{"compound": "Ag5HgTi", "space_group": "P2/m", "method": "r2SCAN meta-GGA", "remark": "the magnetic order is undecided", "net spin moment [μB per atom]": 0.00}